DFT-r2SCAN gives Mn₄Co₄SiP₃ (Pm) a net magnetic moment μ of 1.12 Bohr magnetons per atom.